## H abstraction from CH₃CH₂OH* forming CH₃CH₂O* and H* on Ir(111) functionalized with 3.1 acac per nm², 1.61 nm² cell, acac: acetylacetonate
rev-vdW-DF2 results
remark: this method missed its lab check on clean surfaces' barriers; the layer has a lower arrangement that the search missed; the layer rearranges into a lower form than its reference; the search may have missed a lower arrangement of the layer; any barrier to entering the layer is left out
ETS relative to the gas-phase reactant: 0.23 eV

## SiH₃SiH₂* on I-precovered Mo(321), 6.3 I nm⁻², 1.11 nm² surface supercell
rev-vdW-DF2 results
remark: the layer rearranges into a higher form than its reference, and a lower one may exist; an adsorbate has partly split
q_Bader(ads): -0.60 e
Δφ on adsorption: -0.04 eV
highest harmonic wavenumber of the adsorbate: 2103 1/cm

## BN (space group F4̄3m), Mg-Mg pair (Mg_{B}–Mg_{B}), lowest-energy configuration for each charge state
r²SCAN results
remark: not checked against measurements
lowest of the three principal elastic dipole components, charge -1, Fermi level pinned to the VBM (positive = lattice dilation): 36.3 eV
intermediate principal value of the elastic dipole tensor (positive = expansive) for charge state -1, Fermi level at the VBM: 55.9 eV
largest eigenvalue of the defect force-dipole tensor at charge -1, with the Fermi level at the valence band edge (positive when the defect expands the lattice): 56.7 eV

## SiF4 adsorbed on Si-terminated IrSi(011) (axes b < a < c) precovered with 10.2 F per nm², 1.57 nm² cell
rev-vdW-DF2 results
remark: this method missed its lab check on clean surfaces; the surface itself rearranges; the layer rearranges into a lower form than its reference; the layer has a lower arrangement that the search missed; the search may have missed a lower arrangement of the layer; may include a further rebuilding of the surface
adsorption energy E_ads (negative = bound): -0.19 eV
adsorption energy relative to that on the clean surface (positive = destabilized): 0.05 eV

## fully OH-capped 4H-SiC(0001) surface, one OH per topmost Si, ordered monolayer of the aminosilane C15H35NOSi (O-H* + R-SiMe2(NMe2) → O-SiMe2R* + HNMe2, R = 11-hydroxyundecyl), 2.44 molecules/nm², 1 per cell
BEEF-vdW on rev-vdW-DF2 geometries results
remark: not checked against measurements; on the hexagonally stacked one of this polytype's two terraces
energy change per molecule on reaction of the gas with the uncoated surface (negative if energy is released): -0.51 eV

## non-crystalline In–Ga–Zn oxide with [In]:[Ga]:[Zn] = 3:2:1, O atom (neighbours Ga at 1.82 Å (which has 4 O), In at 2.11 Å (5 O), In at 2.12 Å (6 O); 2.75 Å from the defect) at an O vacancy (charge +2; the missing O was bonded to 1 In and 2 Ga; nearest metals In at 2.2 Å, Ga at 2.4 Å, Ga at 3.2 Å, In at 3.7 Å and Ga at 3.8 Å), convolved with a 1 eV broadening function, energies calibrated on the observed peak of ZnO
LAK with a full core hole on r2SCAN geometries results
remark: not checked against measurements; a learned potential made the glass
O K-edge absorption cross section at the 1st of 3 peaks: 1.25 Mb
cross section at the 2nd of 3 maxima in the O K-edge NEXAFS: 0.59 Mb
O K-edge XANES peak cross-section (peak 3 of 3): 0.38 Mb

## a 2-atom Sn cluster on Si(100)-(2×1), with one H on each dimer atom, unreacted with the surface
GGA-PBEsol results
remark: the same calculation in r2SCAN+rVV10 missed its lab check; rests on an intact structure that is metastable against reacting with the surface; the flat form isn't level
total energy difference, heaped or upright configuration minus flat-lying configuration: 0.87 eV

## amorphous SiO2 with 4.1 OH per nm², band of the Si-O stretch of OH bonded to Si (the higher in wavenumber of 2 such; one mode per cell) at the reacting site after the step O-H* + O-Hf(OH)3* → (O)2Hf(OH)2* + H2O (earlier: HfCl4 binds at O-H and loses Cl as HCl, then H2O replaces the grafted group's Cl with OH, releasing HCl (three times)), 1.5 nm² cell
GGA-PBEsol results
remark: one small patch, and a learned potential made the glass; the product may have lower forms
⟨d⟩ of the stretching bonds: 1.596 Å

## Al8SbAs7 (space group F-43m), I on As's site, an ordered alloy, on the 4b site with 4 Al neighbours at a mean 2.48 Å
DD-RSH-CAM results
remark: a further charge may be stable
highest stable charge state: 2 e
lowest stable defect charge state: 0.00 e

## amorphous phase of Y₂O₃, one N2 molecule
transition-state theory on r2SCAN on r2SCAN+rVV10 geometries results
remark: not checked against measurements; a learned potential made the glass; uncertain by an order of magnitude or more; a real film may be far more permeable; in some cells the gas is partly an ion, which semilocal DFT favours, or a lower path may be missing, or one of the path's saddles is unconfirmed, so the barrier may be too low
common logarithm of the infinite-dilution permeability in mol m⁻¹ s⁻¹ Pa⁻¹ at T = 25 °C (median of 5 supercells): -78.1
common logarithm of the infinite-dilution permeability in mol m⁻¹ s⁻¹ Pa⁻¹ at T = 200 °C (median of 5 supercells): -55.1
common logarithm of the infinite-dilution permeability in mol m⁻¹ s⁻¹ Pa⁻¹ at T = 400 °C (median of 5 supercells): -43.3

## β-Si₃N₄(0001) with 6.0 × 10¹⁴ NH₂/cm² and 6.0 × 10¹⁴ NH/cm², etch step (*N)2SiF2 + HCl(g) + NH3(g) → (*N)SiClF2 + *NH + NH3(g) (HCl breaking the Si-N back bond, with NH3 as the proton's relay; once the site has reacted with 1 HF; the site also has a dative bond to *NH2), 1.50 nm² supercell
r2SCAN+rVV10 results
remark: other bonds change too; the saddle covers only a later part of the step
ΔE_ZPE, adsorbed reactant to TS: -0.05 eV
ZPE correction to ETS (referenced to the separated reactants): 0.20 eV

## wurtzite GaN (space group P63mc), Ca on Ga's site next to Mg on Ga's site, charge -1, spin 1/2, about Cs symmetry, nucleus: Ga with 4 N at 1.93 to 1.95 Å, 4.65 Å from the atom with the most spin, mean of 2 alike
r2SCAN on HSE06 geometries results
nuclear quadrupole coupling constant (NQCC) of gallium-69: -3.45 MHz
N↑ − N↓ in the atom's Voronoi cell: 0.003 electrons

## interstitial oxygen near the interface between amorphous HfO₂ and the underlying amorphous In₂O₃, on the amorphous In₂O₃ side of interface 2 at 2.9 Å, 1 Hf + 2 In neighbours in the +1 state and 4 In in the -2 state
HSE06 results
remark: one site in one model; the defect moves or rebonds away from this site; a charge may be bound only by the small cell; this method missed its lab check
isotropic 17O hyperfine splitting constant of the atom bearing the most spin density, in the +1 charge state: -53.9 MHz

## wurtzite AlN (space group P63mc), Re on Al's site, net spin 2 μB at charge +2 and 1 μB at charge +1
HSE06 results
remark: such barriers missed their lab check, and real ones can be far lower
Marcus activation energy for electron capture by the defect in charge state +2: 2.15 eV
classical barrier for hole capture at charge state +1 (configuration-coordinate diagram): 1.04 eV
activation barrier for capture of a hole at charge +1, Marcus model: 0.86 eV

## Bi3SbTe6 (space group R-3m), interstitial Ag, an ordered alloy
HSE06 + a hydrogenic model with r2SCAN's band mass results
remark: a lower state may be missing; spin-orbit coupling matters here, and is left out; less sure for a partly filled d or f shell; this method missed its lab check
(+1/0) defect level above the top of the valence band: 0.72 eV
(+1/0) defect level below the bottom of the conduction band: 0.00 eV

## α-Ga2O3 (R-3c) with Ge on 6.25% of the Ga sites (2.6×10²¹ cm⁻³), periodic array of neutral dopants, at the undoped r2SCAN lattice, no spin-orbit coupling
HSE06 on r2SCAN geometries results
remark: not checked against measurements
Fermi energy above the conduction band edge for jellium doping of the pure host to the same electron density: 1.926 eV